## anatase-type TiO2 doped with 1 Ti-site Y and 1 O-site F per 16 formula units, lowest arrangement found, stress-free, space group Pm
r2SCAN+rVV10 results
remark: not checked against measurements
average bond length dav of Ti: 1.942 Å
d_min of Ti bonds: 1.845 Å
effective CN of Ti atoms: 5.8
maximum Ti displacement from the ideal position: 0.19 Å
average bond length dav of Y: 2.194 Å
d_min of Y bonds: 2.113 Å

## clean (110) surface of molybdenum, C atom (bonded to H and 2 C, and to 3 Mo of the surface) of intact adsorbed CoCp2, coverage 0.89 per nm²
r2SCAN+rVV10 results
remark: partly dissociated, with a bond stretched by over 18%
C–H bond length: 1.12 Å
shortest C–C bond length: 1.47 Å
maximum bond distance r_max(C–C): 1.52 Å
shortest C(adsorbate)–Mo(surface) bond length: 2.32 Å
longest C–Mo bond length to the surface: 2.46 Å
height above the topmost non-hydrogen atom of the adsorbate-free surface: 1.8 Å

## B-substituted wurtzite GaN (16.7% cation-site substitution), (0001) film at +1% biaxial strain, one quasi-random Ga40B8N48 cell
r2SCAN+rVV10 results
cell volume per cation: 20.80 Å³
ratio of lattice constants c/a: 1.611
average internal structural parameter u: 0.3789
σin-plane, mean (+ tensile, − compressive): 4.3 GPa

## gaseous Al(O2CH)3, name: tris(formato)aluminium
r2SCAN-D4//ωB97X-D3(BJ) results
remark: not checked against measurements; the ion is at best metastable
adiabatic electron affinity (anion optimises to a rearranged structure): -0.01 eV
vertical photodetachment energy of the anion in its rearranged form: 2.54 eV

## a-InGaZnO (In:Ga:Zn = 1:3:2) with one O atom replaced by N, at an O site originally bonded to Ga at 1.84 Å, Zn at 1.98 Å, Ga at 2.01 Å, Zn at 2.16 Å
DD-PBE0 results
remark: a learned potential made the glass; not checked against measurements, and a related check on crystals missed; a single hole may be bound too weakly; one site in one model
effective U of the defect: -0.72 eV

## electron-attachment-induced cleavage of vapor-phase CFCl3 into neutral CCl3 and the atomic fluorine anion
B2GP-PLYP-D3(BJ)//ωB97X-D3(BJ) results
remark: not checked against measurements
thermochemical threshold at 0 K: 1.02 eV

## single Co adatom on the Ta(110) surface
transition-state theory on RPBE with r2SCAN+rVV10's prefactor results
remark: the same calculation in r2SCAN+rVV10 missed its lab check on barriers; functionals disagree on its spin
single-path hopping rate in the most favorable direction at 25 °C: 4800 s⁻¹
single-path hopping rate in the most favorable direction at 100 °C: 270000 s⁻¹
single-path hopping rate in the most favorable direction at 250 °C: 2.7e+07 s⁻¹
single-path hopping rate in the most favorable direction at 400 °C: 3.4e+08 s⁻¹

## W adatom on freestanding pristine 1H-WSe2 monolayer, biaxially stretched by 4%
r2SCAN+rVV10 results
remark: this method missed its lab check
−ΔE_ads at the most stable site, relative to the free atom: 5.13 eV
E_f at the lowest-energy site (μ_W = bulk W): 3.23 eV